Simulation summary

With PBE, we obtain for NbScCa2O6 (space group P4/mmm) (remark: doubtful) a conduction-band effective mass of 0.43 m_e.